With optB88-vdW//rev-vdW-DF2, we obtain for the reaction MoI4* + SiCl3* → MoI3* + SiCl3I* on Si-terminated tetragonal MoSi2(112) (remark: this method puts whole depositions too far uphill) a reaction energy for separately adsorbed reactants and products of -0.20 eV.